According to r²SCAN+rVV10, Al1 Na4 Sc3 Te8 (R-3m, #166) has a cell volume per atom of 28.1 Å³/atom.
According to r2SCAN meta-GGA, O6 Ru1 Sb1 Sn1 (P42nm, #102) has a cell volume per atom of 11.6 Å³/atom.
At the HSE06 hybrid DFT level, F6 Fr2 Mg1 Na1 (Fm-3m, #225) shows a computed band gap in one spin channel of 9.01 eV.
According to r²SCAN+rVV10, PuHBrCl (R3m) has a mean Pu Bader volume of 19.1 Å3, a mean H Bader volume of 7.1 Å3, a mean Br Bader volume of 33.3 Å3 and a mean Cl Bader volume of 29.0 Å3.
According to r2SCAN meta-GGA, SrMnIn4 (Cmcm) has a μ_0M_s of 0.28 T and a spin polarisation at the Fermi level of -28 %.
At the r²SCAN+U+rVV10 level, VF4 (Cmmm) shows an E_above_hull of 52 meV per atom and a mass density of 3.43 g/cc. In the lab, VF4 (hexagonal) shows a density of 3150 kg/m³, or 3.15 g/cm³.
At the r2SCAN meta-GGA level, PtCuSi (Pnma) shows an interband contribution to ε_2 at 3 eV of 11 and an interband contribution to ε_2 at 5 eV of 8.9.
At the r2SCAN meta-GGA level, La2CuS4 (P21/c) shows a V_zz(Cu) of 7.85 ×10²¹ V/m², an asymmetry parameter of the electric field gradient at Cu of 0.17, a modulus of the copper nuclear quadrupole coupling e²Qq/h of 41.8 MHz and a position of the highest-frequency peak in the copper NQR spectrum of 21.0 MHz.